{"formula": "TlHCO2", "sg": "Pnna, #52", "case": "O vacancy defect", "xc": "r2SCAN with HSE06 band edges", "unpaired-spin count for q = +2": 0.00, "unpaired-spin count for q = 0": 0.00, "unpaired-spin count for q = -1": 1, "unpaired-spin count for q = -2": 0.00}
{"formula": "CaMg(AsO4)F", "sg": "C2/c", "case": "La on Ca's site", "xc": "r2SCAN with HSE06 band edges", "unpaired-spin count for q = +1": 0.00, "unpaired-spin count for q = 0": 1, "unpaired-spin count for q = -1": 0.00}